DFT results

1. Ga2Al2SbPAs2 (Aem2): mBJ harmonic average of the effective mass of holes over crystal directions 0.255 m_0
2. CdGeN2 (P21/c): PBEsol (remark: doubtful) harmonic average of the effective mass of holes over crystal directions 1.485 m_0